DFT results

| Crystal | Case | Functional | Remark | Result |
|---|---|---|---|---|
| low-density non-crystalline InGaZnO₄ (mass density 5.24 g/cm³) | O atom (bonded to 1 In, 2 Ga and 1 Zn; 2.55 Å from the defect) at interstitial H (charge -1; as H on metal; nearest metals Zn at 1.6 Å, Zn at 1.7 Å, Ga at 2.7 Å, Zn at 3.1 Å and In at 3.1 Å) | r²SCAN | not checked against measurements; a learned potential made the glass; usually not the lowest form at this charge; without the cell's charged background, about 0.2 eV higher per unit of positive charge; with the core hole its sign may differ | initial-state O 1s binding-energy shift (relative to its element's mean in the defect-free film) 0.39 eV; initial-state O 1s binding-energy shift (relative to the same atom without the defect) -0.32 eV |
| dried a-SiO₂ slab with a free OH coverage of 1.4 nm⁻² and strained Si exposed at the surface | Ga atom (in C2H6Ga; bonded to 2 C, and to O of the surface) of reacted GaMe3 (split into C2H6Ga (on O) and CH3 (on Si)), coverage 0.69 per nm² | HSE06 ΔSCF on r2SCAN+rVV10 geometries | not checked against measurements; one small patch, and a learned potential made the glass; the surface is metastable, as it has a lower form; other products may be lower | core-level Ga 2p3/2 binding-energy shift (relative to Ga bonded to 3 C in gaseous GaMe3) 0.55 eV |